Simulation summary

| Compound | Case | Functional | Remark | Result |
|---|---|---|---|---|
| amorphous SiO<sub>2</sub> surface with an OH density of 4.1 nm⁻² | reaction O-[C3H9Si]* + Ru(EtCp)(dmpd) → O-Ru(EtCp)* + [C3H9Si]dmpd (Ru(EtCp)(dmpd) = (2,4-dimethylpentadienyl)(ethylcyclopentadienyl)ruthenium) at a full inhibitor layer of (dimethylamino)trimethylsilane (bound by SiMe3(NMe2) + H* → SiC3H9* + C2H7N; 2.8 per nm²), less one molecule per cell,, surface cell area 1.45 nm², p = 10 Pa | transition-state theory on HSE06-D3(BJ)//r2SCAN+rVV10 | not checked against measurements; a higher saddle may lie on the way; from a constrained structure, not a true saddle; one patch of a glass that a learned potential made; the slab has a lower form; with estimated vibrations | log10 k<sub>fwd</sub> (k<sub>fwd</sub> in s⁻¹, adsorbed reactant) at 250 °C -15.6 |
| amorphous HfO2 with 6.7 OH per nm² | reaction O-[C3H9Si]* + GaMe3 → O-GaMe2* + [C3H9Si]Me (GaMe3 = trimethylgallium) at a full inhibitor layer of (dimethylamino)trimethylsilane (bound by SiMe3(NMe2) + H* → SiC3H9* + C2H7N; 2.5 per nm²), 1.19 nm² cell, gas at 10 Pa | transition-state theory on ωB97M-V//r2SCAN+rVV10 | not checked against measurements; one patch of a glass that a learned potential made; with estimated vibrations | log10 k<sub>fwd</sub> (k<sub>fwd</sub> in s⁻¹, adsorbed reactant) at 250 °C -12.0 |
| Cu (111), bare | reaction Ru(tmm)(CO)3 → Ru(tmm)(CO)2* + CO* (Ru(tmm)(CO)3 = tricarbonyl(trimethylenemethane)ruthenium) at a full inhibitor layer of butanethiol (bound by BuSH → C4H9S* + ½ H2; 6.1 per nm²), less one molecule per cell,, surface cell area 1.48 nm², p = 10 Pa | transition-state theory on rev-vdW-DF2//r2SCAN+rVV10 | not checked against measurements; from a constrained structure, not a true saddle; the inhibitors move aside, over an unknown barrier; with estimated vibrations | log10 k<sub>fwd</sub> (k<sub>fwd</sub> in s⁻¹, adsorbed reactant) at 250 °C -16.5 |
| hydroxylated m-ZrO<sub>2</sub>(-111) surface (4.5 bridging OH/nm²) | reaction [C4H8O]H* + MoCl5 → [C4H8O]MoCl4* + HCl at a full inhibitor layer of butanal (bound by butanal + H* → C4H9O*; 3.0 per nm²), less one molecule per cell,, surface cell area 1.33 nm², p = 10 Pa | transition-state theory on rev-vdW-DF2//r2SCAN+rVV10 | not checked against measurements; other bonds change too; with estimated vibrations | log10 k<sub>fwd</sub> (k<sub>fwd</sub> in s⁻¹, adsorbed reactant) at 400 °C 10.1 |
| (0001)-oriented wurtzite ZnO with a hydroxyl-terminated surface carrying 5.6 bridged OH groups/nm² | reaction O-[C3H9Si]* + Ru(EtCp)2 → O-Ru(EtCp)* + [C3H9Si]EtCp (Ru(EtCp)2 = bis(ethylcyclopentadienyl)ruthenium) at a full inhibitor layer of (dimethylamino)trimethylsilane (bound by SiMe3(NMe2) + H* → SiC3H9* + C2H7N; 2.8 per nm²), surface cell area 1.44 nm², p = 10 Pa | transition-state theory on optB88-vdW//r2SCAN+rVV10 | not checked against measurements; from a constrained structure, not a true saddle; the polar slab has an unscreened field; with estimated vibrations | log10 k<sub>fwd</sub> (k<sub>fwd</sub> in s⁻¹, adsorbed reactant) at 250 °C -42.5 |
| bare Pt(111) | reaction Ru(tmm)(CO)3 → Ru(tmm)(CO)2* + CO* (Ru(tmm)(CO)3 = tricarbonyl(trimethylenemethane)ruthenium) at a full inhibitor layer of trimethoxy(propyl)silane (bound by Si(nPr)(OMe)3 → SiC6H15O3* + ½ H2; 1.8 per nm²), 1.67 nm² cell, gas at 10 Pa | transition-state theory on optB88-vdW//r2SCAN+rVV10 | not checked against measurements; from a constrained structure, not a true saddle; the inhibitors move aside, over an unknown barrier; the top may be a constrained point on the way into the layer; with estimated vibrations | log10 k<sub>fwd</sub> (k<sub>fwd</sub> in s⁻¹, adsorbed reactant) at 250 °C 10.5; decadic logarithm of the reverse reaction rate constant, k in s⁻¹, at 250 °C 11.6 |
| bare (100) face of TiN | reaction TiI4 → TiI3* + I* at a full inhibitor layer of aniline (bound by aniline → C6H6N* + ½ H2; 4.5 per nm²), surface cell area 1.78 nm², p = 10 Pa | transition-state theory on optB88-vdW//r2SCAN+rVV10 | not checked against measurements; an unconfirmed saddle; with estimated vibrations | log10 k<sub>fwd</sub> (k<sub>fwd</sub> in s⁻¹, adsorbed reactant) at 400 °C -3.6 |
| Co (0001), bare | reaction [C6H5N]H* + CoCp(CO)2 → [C6H5N]Co(CO)2* + CpH (CoCp(CO)2 = dicarbonyl(cyclopentadienyl)cobalt) at a full inhibitor layer of aniline (bound by aniline → C6H6N* + ½ H2; 2.0 per nm²), less one molecule per cell,, surface cell area 1.47 nm², p = 10 Pa | transition-state theory on optB88-vdW//r2SCAN+rVV10 | not checked against measurements; other bonds change too; with estimated vibrations | log10 k<sub>fwd</sub> (k<sub>fwd</sub> in s⁻¹, adsorbed reactant) at 250 °C 1.8 |
| W (110), bare | reaction [C4H9S]* + WOCl4 → Cl* + [C4H9S]WOCl3 at a full inhibitor layer of butanethiol (bound by BuSH → C4H9S* + ½ H2; 6.1 per nm²), surface cell area 1.48 nm², p = 10 Pa | transition-state theory on optB88-vdW//r2SCAN+rVV10 | not checked against measurements; from a constrained structure, not a true saddle; the adsorbed precursor is ionized, so this holds only at about one per cell; the top may be a constrained point on the way into the layer; with estimated vibrations | log10 k<sub>fwd</sub> (k<sub>fwd</sub> in s⁻¹, adsorbed reactant) at 400 °C -22.1 |
| amorphous MoO3 with 4.1 OH per nm² (a model of molybdenum's native oxide), carrying the product of O-H* + Mo(NtBu)2(NMe2)2 → O-Mo(NtBu)2(NMe2)* + HNMe2 | reaction Mo(NtBu)2(NMe2)* + H2 → MoH(NtBu)(NHtBu)(NMe2)*, surface cell area 1.46 nm², p = 10 Pa | transition-state theory on HSE06-D3(BJ)//r2SCAN+rVV10 | not checked against measurements; from a constrained structure, not a true saddle; one patch of a glass that a learned potential made; with estimated vibrations | log10 k<sub>fwd</sub> (k<sub>fwd</sub> in s⁻¹, adsorbed reactant) at 250 °C 0.4 |
| amorphous Si3N4 with 4.3 F and 4.3 NH per nm² | reaction F* + Hf(OtBu)4 → OtBu* + HfF(OtBu)3 (Hf(OtBu)4 = tetrakis(tert-butoxo)hafnium), 1.16 nm² cell, gas at 10 Pa | transition-state theory on ωB97M-V//r2SCAN+rVV10 | r2SCAN+rVV10 missed its lab check on sticking probabilities; crowded by its periodic images; its edge-sharing tetrahedra may be unusually reactive; one patch of a glass that a learned potential made; the slab has a lower form; with estimated vibrations | log10 k<sub>fwd</sub> (k<sub>fwd</sub> in s⁻¹, adsorbed reactant) at 250 °C 0.4 |
| amorphous Ta2O5 with 4.7 OH per nm² | reaction SiMe3(NMe2) → SiMe3* + NMe2* (SiMe3(NMe2) = (dimethylamino)trimethylsilane), 1.27 nm² cell, gas at 10 Pa | transition-state theory on optB88-vdW//r2SCAN+rVV10 | r2SCAN+rVV10 missed its lab check on sticking probabilities; one patch of a glass that a learned potential made; the slab has a lower form; with estimated vibrations | log10 k<sub>fwd</sub> (k<sub>fwd</sub> in s⁻¹, adsorbed reactant) at 250 °C 4.0 |